Measurements on DyAgCu4 (F-43m) find a saturation moment per atom of 1.47 μB (AuBe5 type, polycrystal, 4.2 K, extrapolated to infinite field, Faraday magnetization). intermetallic DyAgCu4 [F-43m] was studied in PBEsol+SOC, where its magnetization M equals 0.79 μ_B/atom.

intermetallic Ag2Co8Ni [C2/m] (on the lattice of Rh2Co8Ni) was studied in HSE06, where its magnetization M equals 1.48 μ_B/atom.

Within PBEsol, Fe2Pd9Cu [P4/mmm] is found to have a magnetization M of 0.74 μ_B/atom.

intermetallic Au5Co [Cmmm] (spins ferromagnetic) was studied in PBEsol, where its magnetization M equals 0.28 μ_B/atom.

Within r2SCAN, the nickel nitride Ni8N [Fm-3m] (spins ferromagnetic) is found to have a magnetization M of 0.38 μ_B/atom.

intermetallic Mn2SnPb3 [Fmm2] was studied in r2SCAN, where its magnetization M equals 1.17 μ_B/atom.

Within rev-vdW-DF2+SOC, intermetallic Mn2CoPb [F-43m] is found to have a magnetization M of 2.02 μ_B/atom.

intermetallic CrAg5 [Cmmm] was studied in LDA, where its magnetization M equals 0.72 μ_B/atom.

Within PBEsol, intermetallic V2FeCo3 [C2] (+3% biaxial strain in the (001) plane) is found to have a magnetization M of 0.57 μ_B/atom.

intermetallic FeIr3 [Pm-3m] (-0.8% uniaxial strain along [001]) was studied in PBEsol+SOC, where its magnetization M equals 0.00 μ_B/atom.

intermetallic TiCo4Ir3 [I4/mmm] (at 9 GPa) was studied in GAM (remark: doubtful), where its magnetization M equals 1.09 μ_B/atom.

Within HSE06, the vanadium bismuth oxide V2Bi5O12 [C2/m] (spins ferromagnetic) is found to have a magnetization M of 0.05 μ_B/atom.

Within r2SCAN, the barium iron indium oxide BaFe4InO7 [F-43m] (remark: not the ground state) is found to have a magnetization M of 1.31 μ_B/atom.

TiAg [Imma] was studied in r2SCAN, where its magnetization M equals 0.58 μ_B/atom.

Within r2SCAN, the cobalt platinum germanide CoPt4Ge3 [I4/mmm] (on the lattice of CoPt4Cu3) is found to have a magnetization M of 0.00 μ_B/atom.

Ce2Cu2O2STe [Imma] was studied in HSEsol, where its magnetization M equals 0.25 μ_B/atom.

LiZnFeO3 [C2] was studied in LDA, where its magnetization M equals 0.00 μ_B/atom.

Within vdW-DF-C09, intermetallic MnPt2Ni5 [Cmmm] (on the lattice of MnFe2Ni5) is found to have a magnetization M of 0.66 μ_B/atom.

the cesium osmium bromide CsOsBr6 [R-3m] (at 4 GPa) was studied in vdW-DF2, where its magnetization M equals 0.37 μ_B/atom.

Within AM05+U, BaFeLaO6Sn [Pc] (spins ferromagnetic) is found to have a magnetization M of 0.50 μ_B/atom.

intermetallic Mn7Pb [Fm-3m] (on the lattice of Mn7Ge) was studied in TM, where its magnetization M equals 2.95 μ_B/atom.

FeLa3MnO14Sb3 [R-3m] was studied in PBEsol, where its magnetization M equals 0.41 μ_B/atom.

Within LDA, intermetallic FeTi2Ga2 [P4/mbm] is found to have a magnetization M of 0.16 μ_B/atom.

Within PBEsol, BaMnNa2O8P2 [P-3m1] is found to have a magnetization M of 0.36 μ_B/atom.